| Crystal | Symmetry | Case | experiment | Functional | Remark | Surface energy σ [J m-2] |
|---|---|---|---|---|---|---|
| Mn2Cr3 (001) surface | I4/mmm | - | - | r²SCAN+rVV10 | - | 2.5 |
| Ti3NaN4 (0001) surface | R-3m | another cut of the same face | - | r2SCAN | - | 1.6 |
| ThMnAl | Imma | (103) surface | - | r2SCAN | - | 1.4 |
| Ti2Mn3Al | C2/m | (20-1) surface | - | r2SCAN | - | 2.0 |
| ReHgCl6 (10-14) surface | R-3 | - | - | r²SCAN+rVV10 | - | 0.3 |
| Zn4CdNi3 (103) surface | I-42m | spin-unpolarized | - | r²SCAN+rVV10 | - | 0.3 |
| NbPO5 (niobyl phosphate) | C2/c | (311)-oriented surface | - | r2SCAN | - | 0.3 |
| Mn5Co2Al | P4/mmm | (100) surface | - | r2SCAN | - | 2.1 |
| SrCO3 (strontium carbonate) | C2/c | (20-1)-oriented surface | - | r2SCAN | perhaps lowered by a distortion | 0.2 |
| Sc3Co4Pd2In2Sn | Immm | (100) surface | - | r²SCAN+rVV10 | - | 1.7 |
| TiO2 | C2/c | (310) surface | TiO2 (rutile, P42/mnm): mean surface energy 2.2 J/m² (surface enthalpy) | r2SCAN | - | 0.7 |
| LiBe4H3(BH4)6 | P42 | (111) surface | - | r2SCAN | - | 0.1 |